First-principles data

Crystal; Space group; Method; Theoretical band gap [eV]
tetragonal Ag2BeGeSe4; I-4, no. 82; HSE06 hybrid DFT; 1.7